{"formula": "RbCrCl3", "sg": "C2/c", "xc": "HSEsol", "remark": "not the ground state", "largest spin moment on one atom [μB]": 3.598}
{"formula": "Al2SiTe", "sg": "I-42d, No. 122", "case": "(1 1 0) facet, 6.3 Å film", "xc": "LDA", "remark": "doubtful: it includes the strain energy of another functional's geometry", "surface energy [J/m2]": 0.81}
{"formula": "ZrNbCN", "sg": "Pmm2, No. 25", "case": "O_{N} (next to 4 Nb and 2 Zr), 1 in 8", "xc": "MS-B86bl", "density of states within about 0.4 eV of the Fermi level [states/eV per atom]": 0.283}
{"formula": "LaBiTe", "sg": "Pnma, No. 62", "case": "(1 0 0) facet, 16.0 Å film", "xc": "r2SCAN", "mean distance to the nearest neighbour [Å]": 3.267, "distance between the film's outermost nuclei [Å]": 14.68, "shortest distance between two atoms [Å]": 3.047}
{"formula": "La2Pt5Zn5", "sg": "Pmmm", "case": "neutral Zn vacancy (next to 4 Pt and 4 Zn), 24-atom cell, from the pure elements", "xc": "PET-OMat-S (machine-learned potential)", "defect formation energy [eV]": 1.24}
{"formula": "TiNb2Si2", "sg": "P4/mbm, No. 127", "case": "(1 0 0) facet, 10.0 Å film", "xc": "HSE06", "density of states within about 0.2 eV of the Fermi level [states/eV per atom]": 0.550}
{"formula": "Sn5Se6", "sg": "C2/m, No. 12", "case": "In_{Sn} (site 3 of 3), 5% In", "xc": "r2SCAN", "lattice constant a [Å]": 7.191, "lattice constant b [Å]": 12.48, "lattice constant c [Å]": 7.183, "mean distance from the doped site to its 6 nearest neighbours [Å]": 2.819, "change in volume per atom [%]": -0.057}
{"formula": "Mn3Se4Te2", "sg": "P3m1", "case": "neutral Te-on-Se antisite (site 1 of 4), 36-atom cell", "xc": "rVV10", "density of states within about 0.4 eV of the Fermi level [states/eV per atom]": 0.625, "spin polarisation near the Fermi level [%]": -5.91, "net spin moment of the cell [μB]": 35.29, "largest spin moment on one atom [μB]": 3.157}
{"formula": "Al3BNP3", "sg": "Cm, No. 8", "case": "(0 1 0) facet, 8.7 Å film", "xc": "HSE06", "calculated band gap [eV]": 1.41}
{"formula": "Pt3Ni4Ge4", "sg": "P3m1, No. 156", "xc": "HSE06", "density of states within about 0.4 eV of the Fermi level [states/eV per atom]": 0.314}
{"formula": "Cs2As2P", "sg": "Fmmm", "xc": "vdW-DF3-opt1", "mean electron mass [m_e]": 0.53}
{"formula": "Co3Pt4Cu", "sg": "P4/mmm", "case": "(110) surface, 3.8 Å film", "xc": "PBEsol", "work function [eV]": 5.34}